Computed values

Bi$_{2}$InO$_{4}$F (space group I$\bar{4}$m2) was studied in DFT (r2SCAN), where its net magnetization equals 0.00 μB/atom.
Within DFT (r2SCAN), B3 ZnO is found to have a net magnetization of 0.00 μB/atom. In the lab, ZnO (P63mc) shows a saturation moment per atom of 0.0045 μB (298 K, defect-induced, 480 nm sputtered oxygen-tuned film; thicker films diamagnetic, SQUID magnetometry).
Ca$_{4}$Nb$_{2}$O$_{9}$ (space group P2$_{1}$/c) was studied in DFT (r2SCAN), where its net magnetization equals 0.00 μB/atom.
Within DFT (PBEsol), ThCuIn (space group F$\bar{4}$3m) is found to have a net magnetization of 0.00 μB/atom.
PdRh$_{2}$Se$_{4}$ (space group C2/m) was studied in DFT (r2SCAN), where its net magnetization equals 0.00 μB/atom.
Bi$_{8}$HgGe$_{7}$Se$_{20}$ (space group P3m1) was studied in DFT (LDA), where its net magnetization equals 0.00 μB/atom.
Within DFT (r2SCAN), half-Heusler TiCoSb is found to have a net magnetization of 0.00 μB/atom.
Within DFT (r2SCAN), CaCu5-type ThNi$_{5}$ is found to have a net magnetization of 0.23 μB/atom.
CsLaP$_{2}$S$_{6}$ (space group P2$_{1}$/c) was studied in DFT (r2SCAN), where its net magnetization equals 0.00 μB/atom.
Within r2SCAN+U, MoSi$_{2}$O$_{6}$ (space group C2/c) is found to have a net magnetization of 0.22 μB/atom.
Within DFT (r2SCAN), Mg$_{2}$HgZnS$_{4}$ (space group I$\bar{4}$2m) is found to have a net magnetization of 0.00 μB/atom.
Within r2SCAN+rVV10, K$_{2}$Pt$_{3}$SnSe$_{6}$ (space group P$\bar{3}$m1) is found to have a net magnetization of 0.00 μB/atom.
Sc$_{6}$GaS$_{4}$ (space group Cmcm) was studied in r2SCAN+rVV10, where its net magnetization equals 0.00 μB/atom.
Dy$_{3}$Al (space group P6$_{3}$/mmc) was studied in DFT (r2SCAN) (remark: 4f moments left out), where its net magnetization equals 0.00 μB/atom.
Cu2GaAlSe4 (space group P2221) was studied in DFT (r2SCAN), where its net magnetization equals 0.00 μB/atom.
Within hybrid DFT (HSE06), Ag$_{2}$CdGeS$_{4}$ (space group Pna2$_{1}$) is found to have a net magnetization of 0.00 μB/atom.